Task: estimate the r²SCAN result for NaGe3 (Pm-3m).
Answer: wavenumber of the lowest-lying optical phonon at the Brillouin zone centre (negative if imaginary) -98.99 cm⁻¹

Q: What does PBEsol give for In2AlN3 (P-3m1) (+4.5% shear strain between [0001] and [11-20])?
A: The wavenumber of the lowest-lying optical phonon at the Brillouin zone centre (negative if imaginary) is 106.1 cm⁻¹, the orientation-averaged phonon thermal conductivity at 300 K is 6.814 W/mK, the phonon thermal conductivity perpendicular to the c-axis at 300 K is 6.894 W/mK, the lattice thermal conductivity κ<sub>L</sub> along c at 300 K is 6.654 W/mK and the κ<sub>l</sub>,avg (300 K, no isotope scattering) is 6.818 W/mK.